Relaxed structures from a DFT study of a Ga vacancy near the interface of SiO2 on the polar faces of GaN

They can include metastable forms and reference structures, such as a clean host or a free molecule. Learned potentials proposed many of the starting structures, and made any amorphous part.

A periodic cell (Ga78H6N75O73Si33, charge +1), relaxed in r2SCAN:
265
Lattice="11.4786 0 0 -0.4415 11.4701 0 0.483 -0.349 25.1699" pbc="T T T"
N 8.594 7.183 0.497
N 5.593 7.881 0.491
N 9.404 4.12 0.668
N 6.256 4.874 0.707
N 0.173 6.47 0.688
N 1.066 3.418 0.839
N 3.2 5.866 0.827
N 1.956 0.294 0.887
N 10.385 1.137 0.894
N 7.173 1.811 0.91
N 10.791 9.551 0.851
N 7.759 10.346 0.878
N 4.113 2.707 0.969
Ga 8.066 5.416 1.236
Ga 11.169 4.724 1.335
Ga 10.335 7.729 1.282
Ga 7.204 8.504 1.275
Ga 9.016 2.372 1.415
Ga 2.785 4.069 1.443
Ga 5.032 6.29 1.365
Ga 1.833 7.323 1.433
Ga 1.248 9.803 1.444
N 4.5 10.836 1.375
Ga 3.629 0.933 1.514
Ga 0.643 1.621 1.492
Ga 5.907 3.174 1.502
Ga 9.54 10.842 1.512
Ga 6.822 0.015 1.559
N 3.762 10.077 2.073
N 8.107 5.511 3.228
N 11.195 4.738 3.306
N 5.035 6.316 3.313
N 10.316 7.789 3.273
N 7.259 8.563 3.253
N 4.146 9.461 3.267
N 0.642 1.692 3.419
N 9.01 2.447 3.369
N 5.919 3.228 3.423
N 2.815 4.023 3.377
N 1.933 7.056 3.409
N 1.067 10.104 3.414
N 9.474 10.855 3.436
N 6.839 0.167 3.479
N 3.715 0.973 3.456
Ga 8.568 7.274 3.934
Ga 5.53 8.075 3.929
Ga 10.345 1.184 4.04
Ga 1.045 3.494 4.004
Ga 9.429 4.254 3.953
Ga 6.368 5.037 3.978
Ga 3.268 5.806 3.988
Ga 0.155 6.522 3.967
Ga 2.352 8.831 4.036
Ga 10.794 9.555 4.005
Ga 7.718 10.321 4.033
Ga 1.938 0.401 4.056
Ga 7.267 1.972 4.055
Ga 4.132 2.766 4.054
Ga 4.64 11.258 4.144
N 1.045 3.491 5.944
N 9.418 4.266 5.913
N 6.356 5.04 5.929
N 3.289 5.795 5.932
N 0.163 6.543 5.929
N 8.547 7.3 5.905
N 5.472 8.1 5.891
N 1.937 0.421 5.997
N 10.335 1.192 5.989
N 7.229 1.962 5.985
N 4.136 2.743 5.994
N 2.413 8.863 5.971
N 10.79 9.581 5.957
N 7.694 10.346 5.976
N 4.599 11.141 6.036
Ga 1.952 7.058 6.545
Ga 6.836 0.172 6.632
Ga 3.685 0.954 6.622
Ga 0.631 1.712 6.617
Ga 9 2.484 6.581
Ga 5.915 3.264 6.6
Ga 2.797 4.036 6.586
Ga 11.187 4.756 6.561
Ga 8.106 5.533 6.612
Ga 5.04 6.309 6.594
Ga 10.307 7.813 6.578
Ga 7.241 8.57 6.608
Ga 4.168 9.338 6.637
Ga 1.059 10.11 6.632
Ga 9.472 10.852 6.601
N 8.978 2.476 8.511
N 5.9 3.263 8.541
N 2.771 4.051 8.517
N 11.177 4.749 8.502
N 1.971 7.074 8.471
N 10.301 7.823 8.523
N 9.481 10.85 8.545
N 6.822 0.171 8.57
N 3.691 0.942 8.554
N 0.649 1.707 8.58
N 8.084 5.529 8.581
N 5.045 6.311 8.555
N 7.244 8.581 8.567
N 4.182 9.342 8.59
N 1.063 10.117 8.599
Ga 0.2 6.554 9.042
Ga 10.313 1.199 9.094
Ga 4.099 2.772 9.095
Ga 7.216 1.979 9.181
Ga 1.031 3.521 9.194
Ga 9.419 4.243 9.181
Ga 3.269 5.813 9.205
Ga 8.558 7.305 9.236
Ga 2.386 8.82 9.186
Ga 10.785 9.567 9.247
Ga 7.723 10.363 9.218
Ga 4.597 11.164 9.158
Ga 1.961 0.419 9.252
Ga 6.312 5.023 9.277
Ga 5.51 8.056 9.259
N 0.263 6.558 10.91
N 10.305 1.207 10.992
N 4.028 2.802 10.969
N 7.172 1.979 11.124
N 9.401 4.218 11.124
N 3.28 5.813 11.121
N 2.423 8.833 11.13
N 4.571 11.191 11.116
N 0.969 3.514 11.207
N 8.55 7.291 11.21
N 10.82 9.506 11.247
N 7.775 10.39 11.155
N 1.977 0.438 11.327
N 6.251 4.995 11.291
N 5.524 8.082 11.273
Ga 4.177 9.388 11.531
Ga 0.545 1.68 11.587
Ga 6.834 0.181 11.746
Ga 5.765 3.153 11.742
Ga 11.143 4.888 11.652
Ga 10.387 7.632 11.71
Ga 3.802 1.085 11.765
Ga 8.965 2.429 11.753
Ga 2.783 4.057 11.816
Ga 8.056 5.476 11.806
Ga 1.941 7.033 11.824
Ga 9.563 10.903 11.768
Ga 7.31 8.639 11.927
Ga 1.104 10.052 11.924
Ga 4.945 6.309 12.017
O 10.652 6.065 13.113
O 4.91 2.043 13.195
H 2.783 3.99 13.338
H 1.745 6.89 13.329
O 10.763 0.063 13.354
O 6.097 11.161 13.433
O 8.856 1.898 13.481
O 8.191 5.321 13.595
O 1.372 9.633 13.649
O 7.449 8.905 13.729
O 4.739 6.431 13.841
Si 9.705 0.825 14.347
Si 9.616 5.571 14.285
Si 6.979 10.282 14.455
Si 4.949 2.411 14.797
O 6.028 3.634 14.89
Si 2.293 9.473 14.94
O 3.445 10.636 14.86
O 10.134 4.205 14.954
O 8.278 11.146 14.952
O 3.065 8.056 15.073
Si 3.878 6.66 15.195
O 3.486 2.855 15.316
O 2.801 5.433 15.393
O 9.615 6.78 15.361
O 10.523 1.627 15.499
O 5.443 1.156 15.668
O 0.957 3.438 15.699
O 5.933 10.109 15.702
Si 10.861 3.151 15.94
Si 4.634 11.06 15.889
Si 2.471 3.949 15.952
O 7.331 5.791 16.075
Si 6.74 4.27 16.203
O 1.408 9.697 16.259
Si 8.467 6.901 16.48
O 4.748 6.74 16.607
O 7.861 3.234 16.73
O 8.061 8.465 16.658
O 10.302 9.925 16.725
O 5.583 4.381 17.34
Si 0.281 9.587 17.372
Si 8.864 9.653 17.424
O 4.059 10.915 17.392
O 10.319 3.324 17.48
O 2.626 3.96 17.546
O 7.903 10.93 17.668
Si 5.211 5.862 17.911
O 9.04 6.458 17.928
O 0.253 8.069 17.983
Si 8.796 3.152 18.061
O 0.648 10.705 18.507
O 8.574 1.757 18.846
O 6.531 6.346 18.776
Si 4.734 -0.022 18.889
Si 2.643 4.806 18.904
O 9.292 9.226 18.944
Si 7.867 0.313 18.963
O 3.982 5.727 18.957
O 1.34 5.773 19.012
O 6.275 0.419 19.057
O 8.321 4.3 19.113
Si 8.08 5.906 19.111
O 3.837 1.284 19.22
Si 0.828 7.284 19.276
O 2.133 8.147 19.699
O 3.909 10.182 19.854
Si 0.971 -0.174 20.011
O 2.69 3.668 20.048
O 1.443 1.359 20.195
Si 2.901 2.086 20.282
Si 9.264 10.08 20.32
O 7.906 10.978 20.32
O 11.173 7.213 20.449
O 8.578 6.527 20.518
O 10.482 11.123 20.501
Si 2.699 9.377 20.553
O 1.505 10.397 20.951
Si 9.773 7.355 21.233
O 9.334 8.911 21.421
O 3.628 2.006 21.729
O 5.567 0.257 22.039
O 3.204 8.744 21.952
Si 4.764 1.491 22.74
O 9.871 6.817 22.796
Ga 5.795 10.263 22.768
O 5.67 8.498 22.985
O 0.999 7.568 23.155
Si 2.365 8.386 23.285
O 5.617 2.724 23.407
O 8.392 4.084 23.524
O 11.083 4.543 23.522
O 7.343 6.386 23.506
O 10.027 2.112 23.577
O 2.405 5.048 23.588
O 1.306 0.708 23.653
O 5.107 5.794 23.673
O 8.273 8.591 23.85
O 9.775 10.65 23.767
O 7.067 10.933 23.838
Ga 6.639 4.24 23.933
Ga 0.743 5.884 23.881
Si 8.768 7.064 23.942
O 3.947 0.699 23.96
Si 9.858 3.639 24.009
Si 6.004 7.263 23.97
O 2.16 9.815 24.033
Ga 11.031 0.752 24.106
O 3.352 7.476 24.229
Si 2.538 -0.053 24.305
Si 3.569 5.846 24.293
Si 8.379 10.125 24.296
H 1.582 3.056 24.985
H 11.278 9.294 25.003
H 7.631 1.412 25.057
H 4.657 2.35 25.119

A periodic cell (Ga78H6N75O73Si33, charge +1), relaxed in r2SCAN:
265
Lattice="11.4786 0 0 -0.4415 11.4701 0 0.483 -0.349 25.1699" pbc="T T T"
N 8.507 7.236 0.471
N 5.541 8.05 0.578
N 9.459 4.193 0.659
N 6.29 4.926 0.726
N 0.184 6.481 0.722
N 2.036 0.261 0.845
N 1.115 3.433 0.832
N 3.255 5.893 0.769
N 10.826 9.543 0.826
N 7.813 10.421 0.823
N 10.444 1.174 0.854
N 7.264 1.953 0.857
N 4.155 2.742 0.944
N 4.699 10.96 0.9
N 4.189 9.954 0.989
Ga 8.08 5.453 1.246
Ga 10.308 7.727 1.262
Ga 7.225 8.58 1.325
Ga 9.106 2.449 1.399
Ga 2.828 4.108 1.447
Ga 11.208 4.736 1.368
Ga 5.068 6.339 1.372
Ga 1.884 7.293 1.426
Ga 1.244 9.766 1.436
Ga 7.059 0.21 1.54
Ga 0.695 1.624 1.468
Ga 5.942 3.237 1.518
Ga 9.614 10.873 1.496
Ga 3.568 1.064 1.583
N 8.131 5.507 3.235
N 11.217 4.722 3.317
N 5.062 6.295 3.312
N 10.313 7.78 3.252
N 7.257 8.563 3.27
N 6.826 0.152 3.401
N 3.738 0.929 3.438
N 0.676 1.674 3.392
N 9.028 2.439 3.35
N 5.94 3.215 3.425
N 2.847 4.005 3.368
N 1.946 7.04 3.38
N 1.08 10.074 3.386
N 9.488 10.855 3.41
N 4.159 9.346 3.456
Ga 8.566 7.276 3.943
Ga 10.368 1.179 4.029
Ga 7.271 1.95 4.048
Ga 1.074 3.479 4.002
Ga 9.442 4.249 3.963
Ga 6.383 5.038 3.983
Ga 3.294 5.805 3.987
Ga 0.174 6.524 3.956
Ga 5.463 8.096 3.965
Ga 2.44 8.829 4.028
Ga 10.807 9.54 3.994
Ga 7.72 10.31 4.018
Ga 1.947 0.358 4.052
Ga 4.166 2.738 4.062
Ga 4.605 11.06 4.05
N 1.059 3.473 5.936
N 9.429 4.25 5.914
N 6.37 5.017 5.931
N 3.301 5.782 5.928
N 0.173 6.529 5.917
N 8.562 7.287 5.909
N 10.792 9.57 5.943
N 1.949 0.4 5.983
N 10.352 1.18 5.974
N 7.248 1.94 5.968
N 4.147 2.723 5.986
N 5.507 8.055 5.952
N 2.396 8.84 5.993
N 7.7 10.338 5.956
N 4.616 11.132 5.999
Ga 1.96 7.047 6.549
Ga 6.826 0.151 6.613
Ga 3.713 0.919 6.598
Ga 0.648 1.693 6.611
Ga 9.013 2.466 6.576
Ga 5.932 3.243 6.592
Ga 2.812 4.023 6.577
Ga 11.2 4.744 6.552
Ga 8.116 5.521 6.613
Ga 5.056 6.289 6.609
Ga 10.319 7.799 6.573
Ga 7.252 8.554 6.615
Ga 4.178 9.321 6.602
Ga 1.065 10.085 6.63
Ga 9.475 10.84 6.59
N 3.696 0.924 8.536
N 8.986 2.458 8.506
N 5.909 3.243 8.532
N 2.779 4.035 8.506
N 11.182 4.735 8.494
N 1.975 7.052 8.477
N 10.308 7.809 8.52
N 9.484 10.837 8.537
N 6.829 0.153 8.557
N 0.654 1.691 8.574
N 8.091 5.514 8.583
N 5.049 6.285 8.568
N 7.257 8.569 8.576
N 4.185 9.326 8.581
N 1.062 10.103 8.598
Ga 0.204 6.54 9.043
Ga 10.318 1.181 9.094
Ga 4.105 2.75 9.078
Ga 4.601 11.144 9.141
Ga 1.97 0.401 9.239
Ga 7.221 1.957 9.173
Ga 1.039 3.51 9.178
Ga 9.425 4.226 9.178
Ga 3.274 5.794 9.206
Ga 8.564 7.292 9.237
Ga 5.513 8.042 9.245
Ga 2.393 8.806 9.177
Ga 10.787 9.554 9.243
Ga 7.725 10.351 9.217
Ga 6.317 5.003 9.276
N 0.257 6.543 10.912
N 10.312 1.189 10.999
N 4.028 2.787 10.952
N 7.172 1.962 11.117
N 9.401 4.199 11.123
N 3.277 5.797 11.122
N 2.421 8.821 11.131
N 4.571 11.178 11.102
N 0.972 3.508 11.189
N 8.55 7.276 11.214
N 10.817 9.493 11.241
N 7.773 10.376 11.157
N 1.979 0.422 11.322
N 6.25 4.979 11.29
N 5.522 8.066 11.268
Ga 4.178 9.375 11.517
Ga 0.559 1.677 11.554
Ga 6.83 0.164 11.74
Ga 3.802 1.07 11.748
Ga 5.764 3.138 11.728
Ga 11.141 4.873 11.651
Ga 10.385 7.621 11.707
Ga 8.963 2.409 11.753
Ga 2.786 4.041 11.805
Ga 8.054 5.459 11.802
Ga 1.939 7.019 11.82
Ga 9.559 10.883 11.773
Ga 7.304 8.625 11.927
Ga 1.1 10.036 11.922
Ga 4.941 6.296 12.013
O 10.65 6.037 13.121
O 4.893 2.044 13.182
H 2.774 3.961 13.328
H 1.734 6.878 13.323
O 10.71 0.003 13.383
O 6.067 11.14 13.425
O 8.83 1.869 13.478
O 8.178 5.309 13.593
O 7.416 8.889 13.735
O 1.312 9.616 13.659
O 4.703 6.416 13.838
Si 9.602 5.554 14.284
Si 9.664 0.793 14.356
Si 6.937 10.263 14.459
Si 4.923 2.416 14.78
O 3.397 10.631 14.838
O 5.998 3.641 14.879
Si 2.25 9.462 14.939
O 10.098 4.188 14.97
O 8.223 11.133 14.982
O 3.026 8.047 15.066
Si 3.832 6.646 15.182
O 3.462 2.849 15.317
O 2.753 5.418 15.386
O 9.59 6.768 15.359
O 10.478 1.602 15.509
O 5.428 1.154 15.633
O 0.921 3.404 15.694
O 5.878 10.098 15.701
Si 10.824 3.124 15.942
Si 2.431 3.933 15.946
Si 4.589 11.068 15.857
O 7.289 5.798 16.069
Si 6.701 4.274 16.196
O 1.389 9.674 16.283
Si 8.433 6.902 16.465
O 4.691 6.729 16.602
O 8.052 8.476 16.643
O 7.818 3.237 16.734
O 10.293 9.957 16.753
O 5.536 4.374 17.329
Si 0.264 9.585 17.401
Si 8.845 9.663 17.417
O 3.982 10.978 17.351
O 10.28 3.302 17.486
O 2.567 3.949 17.544
O 7.886 10.937 17.682
Si 5.143 5.848 17.903
O 8.984 6.46 17.922
O 0.175 8.065 18.01
Si 8.754 3.151 18.062
O 0.654 10.683 18.557
O 6.463 6.338 18.765
Si 4.679 0.002 18.854
O 8.528 1.761 18.868
Si 2.57 4.791 18.903
O 3.913 5.71 18.948
O 9.247 9.235 18.947
Si 7.822 0.317 18.959
O 6.235 0.397 19.016
O 1.256 5.748 19.02
O 8.277 4.302 19.111
Si 8.012 5.903 19.093
O 3.825 1.318 19.249
Si 0.752 7.261 19.293
O 2.078 8.104 19.68
O 3.833 10.182 19.764
Si 0.978 -0.22 20.074
O 2.605 3.659 20.054
O 1.48 1.297 20.317
Si 2.905 2.101 20.338
Si 9.233 10.083 20.319
O 7.845 10.973 20.354
O 8.493 6.543 20.494
O 11.113 7.207 20.497
Si 2.691 9.33 20.503
O 10.461 11.113 20.517
O 1.486 10.301 21
Si 9.679 7.349 21.237
O 9.269 8.918 21.42
O 5.592 0.349 21.803
O 3.695 2.119 21.763
O 3.359 8.652 21.807
Ga 6.191 10.622 22.526
Si 4.856 1.494 22.693
O 9.682 6.817 22.797
Si 2.756 8.333 23.245
O 5.673 9.047 23.182
O 1.391 7.534 23.345
O 5.906 2.45 23.46
O 11.102 4.655 23.478
O 5.08 4.977 23.527
O 7.002 6.67 23.52
O 1.41 0.561 23.611
O 10.115 2.203 23.583
O 8.426 4.282 23.581
O 2.418 5.006 23.61
O 7.871 -0.251 23.654
O 8.275 8.699 23.831
O 9.999 10.622 23.791
O 4.057 0.68 23.904
Ga 6.636 4.128 23.947
Si 8.556 7.114 23.919
O 4.045 7.282 23.877
Si 9.9 3.742 24.004
Ga 0.838 5.883 23.959
Si 5.808 7.715 24.048
O 2.573 9.749 24.023
Ga 11.134 0.805 24.061
Si 3.777 5.55 24.186
Si 8.536 10.211 24.243
Si 2.69 -0.128 24.257
H 7.701 1.537 25.005
H 1.635 3.096 24.979
H 11.3 9.302 24.978
H 4.711 2.33 25.096

A periodic cell (Ga78H6N75O73Si33, charge +4, net moment 1 μB), relaxed in r2SCAN:
265
Lattice="11.4786 0 0 -0.4415 11.4701 0 0.483 -0.349 25.1699" pbc="T T T"
N 8.643 7.204 0.488
N 5.629 7.896 0.483
N 9.415 4.122 0.654
N 6.305 4.888 0.657
N 0.17 6.492 0.672
N 1.079 3.492 0.813
N 3.267 5.776 0.757
N 1.995 0.52 0.874
N 10.413 1.161 0.879
N 7.188 1.802 0.876
N 4.178 2.719 0.934
N 10.939 9.578 0.877
N 7.792 10.354 0.85
Ga 8.099 5.439 1.225
Ga 11.143 4.726 1.323
Ga 5.091 6.292 1.322
Ga 10.358 7.767 1.299
Ga 7.223 8.529 1.269
N 4.444 10.866 1.252
Ga 9.01 2.364 1.396
Ga 2.841 3.998 1.416
Ga 1.847 6.856 1.446
Ga 6.757 -0.006 1.502
Ga 3.753 0.95 1.514
Ga 0.627 1.741 1.498
Ga 5.958 3.19 1.47
Ga 1.18 10.245 1.509
Ga 9.55 10.876 1.499
N 3.73 9.897 1.844
N 8.123 5.539 3.211
N 7.253 8.59 3.239
N 11.205 4.782 3.293
N 5.048 6.331 3.271
N 1.942 7.126 3.314
N 10.316 7.829 3.27
N 4.109 9.502 3.25
N 6.84 0.183 3.432
N 0.639 1.743 3.419
N 9.017 2.474 3.351
N 5.938 3.256 3.393
N 2.825 4.058 3.352
N 1.071 10.157 3.404
N 9.483 10.887 3.419
N 3.713 1.012 3.452
Ga 9.431 4.276 3.942
Ga 8.551 7.306 3.923
Ga 5.484 8.128 3.862
Ga 10.344 1.219 4.032
Ga 7.268 1.978 4.024
Ga 4.159 2.795 4.036
Ga 1.056 3.539 4.001
Ga 6.381 5.061 3.955
Ga 3.304 5.833 3.962
Ga 0.14 6.564 3.961
Ga 2.395 8.9 4.005
Ga 10.78 9.591 4.002
Ga 7.71 10.355 4
Ga 1.957 0.485 4.064
Ga 4.625 11.236 4.058
N 1.054 3.53 5.94
N 9.429 4.298 5.905
N 6.366 5.072 5.91
N 3.288 5.841 5.903
N 0.182 6.582 5.912
N 8.557 7.33 5.894
N 5.477 8.131 5.851
N 2.409 8.893 5.942
N 10.796 9.617 5.943
N 7.703 10.379 5.95
N 1.942 0.462 5.991
N 10.344 1.225 5.982
N 7.24 1.995 5.96
N 4.15 2.785 5.978
N 4.608 11.178 5.987
Ga 11.192 4.789 6.545
Ga 1.96 7.099 6.537
Ga 6.838 0.204 6.59
Ga 3.711 0.986 6.585
Ga 0.632 1.749 6.608
Ga 9.003 2.512 6.568
Ga 5.933 3.295 6.579
Ga 2.811 4.068 6.557
Ga 8.114 5.563 6.595
Ga 5.057 6.351 6.553
Ga 10.309 7.849 6.556
Ga 7.244 8.605 6.571
Ga 4.188 9.384 6.579
Ga 1.061 10.152 6.6
Ga 9.469 10.89 6.585
N 6.84 0.205 8.538
N 3.703 0.979 8.527
N 8.991 2.504 8.506
N 5.916 3.296 8.53
N 2.787 4.085 8.497
N 11.186 4.789 8.498
N 5.06 6.342 8.533
N 1.979 7.115 8.491
N 10.311 7.856 8.51
N 7.256 8.611 8.544
N 4.206 9.384 8.544
N 9.49 10.883 8.535
N 0.657 1.747 8.581
N 8.096 5.556 8.575
N 1.067 10.161 8.573
Ga 0.184 6.586 9.014
Ga 10.319 1.228 9.093
Ga 4.119 2.8 9.07
Ga 3.305 5.826 9.142
Ga 2.423 8.907 9.1
Ga 4.62 11.208 9.114
Ga 1.976 0.46 9.214
Ga 7.229 2.002 9.166
Ga 1.045 3.562 9.169
Ga 9.425 4.266 9.174
Ga 8.561 7.335 9.213
Ga 5.524 8.094 9.219
Ga 10.79 9.605 9.219
Ga 7.726 10.397 9.197
Ga 6.327 5.052 9.257
N 0.257 6.594 10.932
N 10.329 1.229 11.005
N 4.038 2.841 10.952
N 7.181 2.002 11.119
N 9.416 4.237 11.124
N 3.291 5.846 11.125
N 2.466 8.925 11.091
N 7.78 10.414 11.141
N 4.589 11.241 11.066
N 0.993 3.561 11.19
N 8.566 7.306 11.195
N 5.535 8.113 11.246
N 10.832 9.528 11.222
N 1.991 0.46 11.337
N 6.245 5.034 11.306
Ga 1.981 7.135 11.395
Ga 0.574 1.727 11.534
Ga 4.246 9.46 11.53
Ga 3.819 1.112 11.73
Ga 5.778 3.173 11.728
Ga 11.146 4.892 11.677
Ga 10.37 7.683 11.717
Ga 6.845 0.205 11.761
Ga 8.973 2.441 11.76
Ga 2.795 4.063 11.807
Ga 8.068 5.496 11.797
Ga 9.559 10.919 11.758
Ga 7.328 8.662 11.905
Ga 1.089 10.091 11.896
Ga 4.966 6.375 11.993
O 4.911 1.998 13.169
O 10.721 6.05 13.155
H 2.846 4.048 13.329
O 10.699 -0.054 13.394
O 8.797 1.806 13.449
O 5.999 10.979 13.371
O 8.223 5.316 13.579
O 1.387 9.357 13.563
O 7.456 8.825 13.718
O 4.493 6.688 13.803
Si 9.637 0.747 14.348
Si 9.641 5.533 14.296
Si 6.927 10.183 14.438
Si 4.92 2.312 14.782
O 5.977 3.553 14.912
O 10.125 4.144 14.947
O 3.439 10.39 14.872
Si 2.13 9.473 14.953
O 8.166 11.109 14.953
Si 3.84 6.504 15.245
O 3.439 2.729 15.285
O 2.775 5.291 15.359
O 9.616 6.72 15.394
O 2.658 7.838 15.42
O 10.451 1.554 15.496
O 5.367 1.015 15.62
O 0.916 3.323 15.714
O 5.888 9.978 15.689
Si 10.806 3.066 15.947
Si 4.604 10.927 15.919
Si 2.432 3.798 15.959
O 7.313 5.695 16.072
H 2.043 7.566 16.128
Si 6.721 4.174 16.223
O 1.234 9.798 16.212
Si 8.444 6.811 16.496
O 4.705 6.647 16.611
O 7.824 3.125 16.74
O 8.005 8.365 16.68
O 10.203 9.882 16.758
O 5.554 4.302 17.349
Si 0.178 9.61 17.417
O 4.01 10.799 17.413
O 10.274 3.239 17.487
O 2.629 3.893 17.534
Si 8.768 9.57 17.457
O 7.781 10.822 17.697
Si 5.197 5.768 17.949
O 9.023 6.367 17.94
O 0.341 8.065 17.95
Si 8.756 3.051 18.08
O 0.581 10.693 18.551
O 6.514 6.271 18.781
Si 4.655 -0.095 18.918
O 8.528 1.655 18.859
Si 2.601 4.746 18.894
O 1.322 5.748 18.93
Si 7.783 0.23 18.991
O 3.95 5.658 18.962
O 9.254 9.16 18.964
O 6.192 0.361 19.076
O 8.278 4.209 19.119
Si 8.064 5.816 19.126
O 3.738 1.212 19.188
Si 0.83 7.249 19.284
O 2.131 8.064 19.794
O 3.829 10.143 19.929
O 2.59 3.613 20.03
Si 0.905 -0.222 20.08
O 1.406 1.295 20.29
Si 2.856 2.041 20.283
Si 9.205 10.017 20.342
O 7.823 10.883 20.346
O 11.146 7.165 20.419
O 8.561 6.446 20.526
O 10.404 11.082 20.53
Si 2.645 9.315 20.659
O 1.409 10.303 21.005
Si 9.752 7.292 21.223
O 9.305 8.841 21.431
O 3.674 2.035 21.679
O 5.654 0.338 22.022
O 3.128 8.726 22.098
Si 4.818 1.556 22.694
Ga 5.917 10.36 22.742
O 9.88 6.75 22.787
O 5.679 8.615 23.022
O 0.881 7.693 23.262
O 5.656 2.806 23.359
Si 2.269 8.468 23.438
O 8.49 4.15 23.466
O 11.18 4.485 23.546
O 2.392 5.206 23.499
O 7.33 6.381 23.508
O 1.336 0.803 23.617
O 10.011 2.086 23.583
O 5.016 6.037 23.594
O 7.259 11.003 23.732
Ga 0.704 5.94 23.816
O 8.293 8.573 23.831
O 9.932 10.564 23.833
O 3.989 0.767 23.91
Ga 6.751 4.239 23.892
Si 8.779 7.041 23.931
Si 9.909 3.624 23.993
Si 6.029 7.349 23.954
Ga 11.063 0.749 24.082
O 2.131 9.91 24.181
Si 2.574 0.078 24.289
Si 3.546 5.952 24.264
Si 8.473 10.108 24.27
O 3.121 7.552 24.55
H 7.666 1.409 25.021
H 1.571 3.111 24.958
H 11.402 9.324 25.027
H 4.714 2.361 25.085
